DFT results

[r2SCAN+D3(BJ)] Cu4SrAs2 (P42/mnm), Mg_Cu defect, 1/16 substitution: substitution energy E_sub = -0.63 eV
[HSE06] Al2Mo2Ti (100) surface (P4/mbm), 13.5 Å thick film: electron work function = 4.16 eV
[PBEsol+D3(BJ)] CuNaC2 (110) surface (P4/mmm), 7.9 Å thick film: calculated minimum direct band gap = 1.401 eV
[HSE06] SnCr2Ag2S6 (C2/m): maximum local spin moment = 3.036 μB
[r2SCAN] TlYGeBr6, (11-20) slab, ca. 14 Å thick, in the ordered crystal's own setting, outermost Br sites occupied by I: calculated minimum direct band gap = 3.557 eV
[HSE06] Ru2Sc3Mg (P4/mmm), Ag_Mg defect, with 25% silver: DOS near E_F (about ±0.4 eV) = 0.441 states/eV per atom
[EAM (force field)] triiron aluminide (I4/mmm): cell volume per atom = 12.5 Å3/atom
[SCAN+rVV10] cubic calcium metasilicate perovskite, Pb_Si defect, 1/8 substitution: calculated largest spacing between adjacent energy levels near the Fermi level = 2.950 eV, calculated E_gap (HOMO-LUMO) = 2.950 eV
[r2SCAN+rVV10] GaNiLa (P63/mmc): DOS near E_F (about ±0.4 eV) = 0.884 states/eV per atom
[HSEsol] SnZr4Se5Te5 (P3m1): DOS near E_F (about ±0.4 eV) = 0.134 states/eV per atom
[MVS] SrAg2Zn (R3m), neutral H interstitial, 32-atom cell: DOS near E_F (about ±0.4 eV) = 0.430 states/eV per atom
[HSE06] AlGa6N7 (R3m), Si_N defect (site 1 of 7), with 14.3% silicon: calculated E_gap (HOMO-LUMO) = 0.000 eV